Calculated properties

| Formula | Space group | System | Theory | Remark | Substitution energy [eV] |
|---|---|---|---|---|---|
| Pt<sub>5</sub>NiAs | Pmmm | substitutional gallium on the arsenic site (Ga<sub>As</sub>), 1 in 4 | hybrid DFT (HSE06) | doubtful: it includes the strain energy of another functional's geometry | -1.0 |
| IrSbTe | P213 | Pb substituting for Sb, 1 in 8 | hybrid DFT (HSE06) | doubtful: it includes the strain energy of another functional's geometry | 1.7 |
| W2N3 | Cm | Sn substituting for W (site 1 of 3), 1 in 12 | DFT (r2SCAN) | - | 7.7 |
| fluorite-type PtSn<sub>2</sub> | - | substitutional lead on the tin site (Pb<sub>Sn</sub>), 1 in 16 | DFT-LDA | - | 0.5 |
| Hf<sub>8</sub>C<sub>3</sub>N<sub>2</sub> | C2/m | substitutional selenium on the carbon site (Se<sub>C</sub>) (site 2 of 2), 1 in 6 | r2SCAN+D3(BJ)+SOC | doubtful: it includes the strain energy of another functional's geometry | 2.7 |
| Cd<sub>4</sub>Zn<sub>4</sub>S<sub>7</sub>Te | Pm | substitutional lithium on the zinc site (Li<sub>Zn</sub>) (site 1 of 4), 1 in 8 | TM | doubtful: it includes the strain energy of another functional's geometry | -0.5 |
| Ba<sub>3</sub>ScRu<sub>2</sub>O<sub>9</sub> | P-3m1 | substitutional calcium on the barium site (Ca<sub>Ba</sub>) (site 1 of 2), 1 in 6 | DFT (PBEsol) | - | 0.6 |
| Ca<sub>2</sub>BiSbO<sub>6</sub> | R-3 | substitutional tin on the antimony site (Sn<sub>Sb</sub>), 1 in 4 | hybrid DFT (HSE06) | doubtful: it includes the strain energy of another functional's geometry | 1.4 |
| MgCd<sub>4</sub>Zn<sub>2</sub>Te<sub>7</sub> | Imm2 | substitutional aluminum on the zinc site (Al<sub>Zn</sub>) (site 1 of 2), 1 in 4 | DFT (PBEsol) | - | 1.0 |
| NbVSb<sub>4</sub> | Cm | substitutional tantalum on the niobium site (Ta<sub>Nb</sub>), 1 in 6 | DFT (r2SCAN) | - | 0.4 |
| Mn5Si3-type Y<sub>5</sub>Si<sub>3</sub> | - | substitutional tantalum on the yttrium site (Ta<sub>Y</sub>) (15-fold site), 1 in 20 | optB88-vdW | doubtful: it includes the strain energy of another functional's geometry | 1.9 |
| Nb<sub>2</sub>RuB<sub>2</sub> | P4/mnc | substitutional gallium on the boron site (Ga<sub>B</sub>), 1 in 16 | BEEF-vdW | doubtful: it includes the strain energy of another functional's geometry | 2.1 |
| Nb<sub>3</sub>Te<sub>4</sub> | P6<sub>3</sub>/m | substitutional sulfur on the tellurium site (S<sub>Te</sub>) (6-fold site), 1 in 16 | PET-OMAD-S (machine-learned potential) | - | -1.3 |
| CuSn<sub>2</sub>As<sub>3</sub> | Cc | substitutional silicon on the arsenic site (Si<sub>As</sub>) (site 2 of 3), 1 in 18 | DFT (r2SCAN) | - | 0.7 |
| Sc<sub>2</sub>Zr<sub>3</sub>C<sub>4</sub> | C2/m | substitutional tantalum on the zirconium site (Ta<sub>Zr</sub>) (6-fold site), 1 in 9 | DFT (PBEsol) | - | -0.2 |
| VNi2Al | Fm-3m | Fe substituting for Ni, 1 in 16 | r2SCAN+rVV10 | doubtful | 0.2 |
| L1₂-ordered Pt<sub>3</sub>Ag | - | substitutional iron on the silver site (Fe<sub>Ag</sub>), 1 in 8 | BLYP | doubtful: it includes the strain energy of another functional's geometry | -0.9 |
| Ca<sub>2</sub>Al<sub>3</sub>Si<sub>4</sub> | P2<sub>1</sub> | substitutional sodium on the calcium site (Na<sub>Ca</sub>) (site 1 of 2), 1 in 8 | DFT-LDA | doubtful: it includes the strain energy of another functional's geometry | 1.2 |
| 2H-tantalum(IV) selenide | P6<sub>3</sub>/mmc | substitutional nitrogen on the selenium site (N<sub>Se</sub>), 1 in 16 | r2SCAN+rVV10 | doubtful: it includes the strain energy of another functional's geometry | 0.7 |
| lithium hexahydridoplatinate(IV) (Li<sub>2</sub>PtH<sub>6</sub>) | Fm-3m | substitutional iron on the platinum site (Fe<sub>Pt</sub>), 1 in 8 | DFT (PBEsol) | - | 3.5 |
| InAlSb<sub>2</sub> | Pm | substitutional tin on the indium site (Sn<sub>In</sub>) (site 3 of 3), 1 in 12 | DFT (r2SCAN) | doubtful | 1.1 |
| Hf<sub>2</sub>ZrTiN<sub>4</sub> | P4/mmm | substitutional niobium on the zirconium site (Nb<sub>Zr</sub>), 1 in 4 | hybrid DFT (HSE06) | - | 1.3 |
| Pd<sub>2</sub>B | Pnnm | substitutional magnesium on the palladium site (Mg<sub>Pd</sub>), 1 in 16 | DFT (PBEsol) | - | 0.4 |
| ZrWCoSi<sub>2</sub> | I-4m2 | substitutional manganese on the tungsten site (Mn<sub>W</sub>), 1 in 5 | DFT (r2SCAN) | doubtful | -1.5 |
| WFe4Zn | F-43m | Mn substituting for Fe, 1 in 16 | DFT (PBEsol) | - | 0.0 |
| SbAsTe<sub>3</sub> | Pnma | substitutional bismuth on the tellurium site (Bi<sub>Te</sub>) (next to 1 As and 2 Sb), 1 in 24 | r2SCAN+D4 | doubtful: it includes the strain energy of another functional's geometry | 0.7 |
| RuNi<sub>3</sub>Si<sub>8</sub> | Fmmm | substitutional arsenic on the silicon site (As<sub>Si</sub>), 1 in 16 | rMS-RPBEl | doubtful: it includes the strain energy of another functional's geometry | 0.6 |
| TaNbFe2B2 | Amm2 | Cu substituting for Fe (next to 1 B, 4 Fe, 1 Nb and 4 Ta), 1 in 10 | DFT (PBEsol) | - | 0.5 |
| cinnabar-type cadmium(II) telluride | - | substitutional aluminum on the cadmium site (Al<sub>Cd</sub>), 1 in 12 | MACE-MPA-0+D3(BJ) (machine-learned potential) | - | 0.2 |
| Zr<sub>3</sub>Au<sub>2</sub>In | P4/mmm | substitutional hafnium on the zirconium site (Hf<sub>Zr</sub>) (next to 4 Au, 4 In and 4 Zr), 1 in 12 | hybrid DFT (HSE06) | - | 0.2 |
| Ba<sub>3</sub>PtAs<sub>4</sub> | C2/m | substitutional gold on the platinum site (Au<sub>Pt</sub>), 1 in 5 | vdW-DF3-opt2 | doubtful: it includes the strain energy of another functional's geometry | 0.7 |
| Ga<sub>6</sub>NP<sub>2</sub>As<sub>3</sub> | Pm | substitutional aluminum on the gallium site (Al<sub>Ga</sub>) (site 6 of 6), 1 in 12 | DFT-LDA | - | -0.3 |